| compound | space group | system | functional | remark | calculated electronic band gap [eV] | measured |
|---|---|---|---|---|---|---|
| LaYSc2O6 | P-3m1 | - | mBJ | - | 4.5 | - |
| trigonal C$_{4}$HfSi$_{3}$ | P3m1, No. 156 | - | HSE06@PBE | - | 1.7 | - |
| trigonal CNNbW | P3m1, No. 156 | (0001) in-plane biaxial strain of +2.25%, no out-of-plane cell relaxation | PBE | - | 0.0 | - |
| HfAuGe | I4/mmm | - | vdW-DF2 | - | 0.0 | - |
| kappa-aluminum oxide | - | - | HSE06 | - | 7.0 | Al2O3 (phase not stated): band gap = 8.8 eV (approximate) |
| trigonal GaIn$_{3}$Se$_{4}$ | P3m1, No. 156 | uniaxial strain ε = +1.5% along [1-100] | HSE06@PBE | - | 0.8 | - |
| sodalite-type tetracalcium trialuminate | - | -3% (001) biaxial strain | HSE06@PBE | - | 5.5 | - |
| monoclinic SSe$_{2}$TeZn$_{4}$ | Pm, No. 6 | -0.75% (010) biaxial strain | HSE06@PBE | - | 1.8 | - |
| ordered MgS₀.₂₅Se₀.₂₅Te₀.₅ | No. 6 | - | PBEsol | - | 1.8 | - |
| hexagonal AlN (aluminum nitride) | P6$_{3}$/mmc, No. 194 | atoms initially in the NiAs-type arrangement | HSE06 | - | 6.2 | AlN (hexagonal, P63mc): band gap = 5.9 eV (293 K) |
| monoclinic Ge$_{3}$N$_{8}$Si$_{3}$ | Pm, No. 6 | +1.6% (001) biaxial strain | LDA | - | 3.1 | - |
| cubic BiRb$_{3}$ | - | uniaxial strain ε = +1.5% along [111] | PBE+D3 | doubtful: the gap is so narrow that the bands may be crossed or inverted | 0.0 | - |
| rhombohedral Ag$_{2}$GaSr | R-3m, No. 166 | cell parameters taken from SrCu$_{2}$Ga | r2SCAN | - | 0.0 | - |
| layered alpha-lithium aluminum oxide | - | +2.4% (0001) biaxial strain | GW (G0W0@PBE) | - | 8.5 | - |
| orthorhombic FeLiO$_{6}$Zr$_{2}$ | Pmm2, No. 25 | P = 8 GPa | LAK | - | 0.5 | - |
| orthorhombic MoW | Cmmm, No. 65 | (001) in-plane biaxial strain of -4.5%, no out-of-plane cell relaxation | PBEsol | - | 0.0 | - |